Task: estimate the HSE06 hybrid DFT result for Li4InI5 (space group I4/m, tetragonal).
Answer: calculated least direct gap 2.65 eV

Q: What does r2SCAN meta-GGA give for KY(CN2)2 (space group R-3m)?
A: The volume is 15.9 Å³ per atom.

Q: What does r2SCAN meta-GGA give for Li11Cu7Sb2 (space group P-3m1, trigonal)?
A: The width of the hyperbolic range of photon energy is 0.25 eV, the chroma C* is 13, the lightness L* is 73, the redness a* is -2, the yellowness b* is 13 and the least plasma energy over polarisations is 1.37 eV.

Task: estimate the r2SCAN meta-GGA result for CsSbAsF7 (space group P-1, triclinic).
Answer: magnetic moment 0.00 μB per atom

Task: estimate the phonons at Γ and the response to a field (r²SCAN+rVV10) result for Li4AgCl5 (space group I4/mmm) (temperature: 300, carriers: holes, doping: 19).
Answer: static permittivity, as AMSET was given it 17.7 and polar phonon's effective energy 36 meV

Task: estimate the derived from G0W0@r²SCAN (with r²SCAN's spin-orbit coupling added) result for MgSnP2 (space group I-42d, tetragonal).
Answer: calculated mismatch between 1.7 eV and the gap by G0W0 with spin-orbit coupling 0.68 eV

Q: What does r2SCAN meta-GGA give for RbScOF2 (space group P4/mmm, tetragonal)?
A: The formation energy is -3.53 eV per atom.

Task: estimate the r2SCAN meta-GGA result for BiB3O6 (space group P2/c, monoclinic).
Answer: density 4.91 g/cm³, energy above competing phases 105 meV/atom and cohesive energy 5.99 eV/atom
In the lab, BiB3O6 (C2) shows a density of 4.896 g/cm³.